Task: estimate the PBE0-D3(BJ) result for gaseous Fe(PF3)3.
Answer: Fe-P distance (centre to ligand) 2.117 Å, intrinsic atomic orbital charge on the central Fe 0.20 e and Bader charge on the central Fe 0.35 e